We ran DFT-r2SCAN on K3AuO [Pm-3m] and found that its shear modulus G is 13 GPa and its E-modulus is 33 GPa.
We ran DFT-r2SCAN on a Th3P4-type Th₃As₄(411) slab (remark: may be polar) and found that its surface energy γ is 1.26 J m-2.